Calculated properties

r²SCAN predicts that an O atom (of a hydroxyl; neighbours Ga at 2.09 Å (which has 5 O), Ga at 2.10 Å (5 O), Zn at 2.15 Å (4 O); H at 0.968 Å; 0.97 Å from the defect) at interstitial H (charge +1; as a hydroxyl; nearest metals Ga at 2.4 Å, Ga at 2.5 Å, Ga at 2.5 Å, Ga at 2.6 Å and Zn at 2.8 Å) in amorphous InGaZnO4 of low density (5.24 g/cm³) (remark: such values missed their lab check; a learned potential made the glass) has a C_Q(¹⁷O) of -5.98 MHz and a η_Q of 0.66.
HSE06 gives a Cu substitutional on Ta in anosovite-type N5Ta3 (on the 8f site with 6 N neighbours at a mean 2.09 Å, with the pure elements as reservoirs) (remark: a hybrid suits this metal reservoir poorly; not checked against measurements) a formation energy with the Fermi level at midgap of 7.43 eV, a favored charge state for the Fermi level at the gap center of 1 e, an E_form at the VBM (q = +2) of 5.42 eV, an E_form at the VBM (q = +1) of 6.29 eV, an E_form at the VBM (q = -3) of 11.74 eV and an E_form at the VBM (q = -4) of 13.98 eV.
transition-state theory on optB88-vdW//r2SCAN+rVV10 predicts that the reaction MoCl5 → MoCl4* + Cl* at a full inhibitor layer of 3-hexyne (bound by hexyne → C6H9* + ½ H2; 3.2 per nm²), less one molecule per cell, on pristine Ru(0001) (1.57 nm² cell, gas at 10 Pa) (remark: not checked against measurements; an unconfirmed saddle; its electronic state is in doubt; with estimated vibrations) has a log10(k_−1/s⁻¹) for the reverse step at 400 °C of 0.0.
r2SCAN ΔSCF on r2SCAN+rVV10 geometries gives a C atom (bonded to 3 C) of intact adsorbed benzaldehyde on dehydrated amorphous SiO2 surface exposing strained silicon atoms and bearing 1.4 free OH groups per square nanometer (coverage 0.69 per nm²) (remark: its lab check passed, but had no case like this; one small patch, and a learned potential made the glass; the surface is metastable, as it has a lower form; at best metastable, as a reacted form is lower) a binding energy E_b of the carbon 1s level with respect to the vacuum level of the surface without adsorbates (calibrated to one measured line) of 291.61 eV.
HSE06-D3(BJ)//r2SCAN+rVV10 predicts that the reaction GeCl2(g) → GeCl2* (addition to dangling bonds; the Ge atom bridges the two sites) at two neighbouring rebonded atoms at a step's foot (bare Si and bare Si) on otherwise H-covered Si(001)-(2×1) with SB steps (rebonded) (4.73 nm² cell) (remark: r2SCAN+rVV10 missed its lab check on barriers; no saddle was found; other bonds change too) has a surface reaction barrier from the adsorbed reactant, E_act of 0.48 eV.
transition-state theory on ωB97M(2)//PBE0-D3(BJ) gives the gas-phase reaction SnCl3(NEt2) → SnCl3(NHEt) + C2H4 (remark: not checked against measurements) a lg(k∞/s⁻¹) at T = 200 °C of -18.1, a lg(k∞/s⁻¹) at T = 300 °C of -12.6 and a lg(k∞/s⁻¹) at T = 400 °C of -8.7.
RPBE//rev-vdW-DF2 gives the reaction ScCp2* + AlH(CH3)2Cl* → Sc(CH3)Cp2* + AlH(CH3)Cl* on Al/Sc-terminated Al3Sc(111) (remark: this method puts whole depositions too far uphill) an energy of reaction with all species adsorbed separately of 0.46 eV.
HSE06 predicts that Mg on Al's site next to interstitial H in α-Al2O3 (space group R-3c) (charge -1, spin 1/2, about C3 symmetry, nucleus: Al with 6 O at 1.83 to 2.02 Å, 3.65 Å from the atom with the most spin, mean of 3 alike) (remark: this charge is never the stable one) has an aluminum-27 nuclear quadrupole coupling eQV_zz/h of 2.22 MHz, a quadrupolar asymmetry parameter η_Q of 0.34 and an atomic spin population (Voronoi partitioning) of 0.001 electrons.